Simulation summary

Crystal & Space group & System & Functional & Remark & Result & measured \\
\hline
Ni$_{2}$CuAuSe$_{8}$ & C2/m & - & GGA-PBEsol & - & theoretical band gap 0.00 eV & - \\
Sn$_{3}$Ge$_{2}$Si & P3m1 & -0.75% biaxial strain in the (0001) plane & r²SCAN & - & lattice constant a 4.266 Å; lattice constant c 21.37 Å; density 5.221 g/cm³; mean distance to the nearest neighbour 2.588 Å; shortest distance from Ge to its first shell of neighbours 2.400 Å; longest distance from Ge to its first shell of neighbours 2.666 Å & - \\
EuPd$_{3}$In$_{3}$ & Pmmn & - & PBE+U & - & volume 22.2 Å³ per atom & - \\
GeC$_{2}$N$_{4}$ & Pn-3m & - & LAK & - & theoretical smallest direct gap 4.709 eV & - \\
B8 aluminum arsenide & - & - & TPSS & - & density of states within about 0.2 eV of the Fermi level 0.206 states/eV per atom; mean Fermi velocity 6.328 10⁵ m/s & - \\
Cu$_{3}$In & Pmmn & - & BEEF-vdW & - & density of states within about 0.2 eV of the Fermi level 0.339 states/eV per atom & - \\
RbCuScF$_{6}$ & P312 & on the lattice of RbCuAlF6 & rSCAN & - & magnetic moment 0.11 μB per atom & - \\
hafnium diselenide & R-3m & - & LDA & - & volume 24.2 Å³ per atom & - \\
UAsS & I4/mmm & - & r²SCAN & doubtful & lowest optical phonon at the zone centre (negative if imaginary) 66.08 cm⁻¹ & - \\
VCrMnGe & F-43m & - & GGA-PBEsol & doubtful & volume 11.9 Å³ per atom & - \\
Hf$_{2}$SnS$_{4}$Te$_{2}$ & P3m1 & -2.4% biaxial strain in the (0001) plane & HSE12s & - & density of states within about 0.2 eV of the Fermi level 0.185 states/eV per atom & - \\
neptunium & Im-3m & - & HSE & - & theoretical band gap 0.00 eV & Np (Pnma): band gap 0 eV (a metal, no gap) \\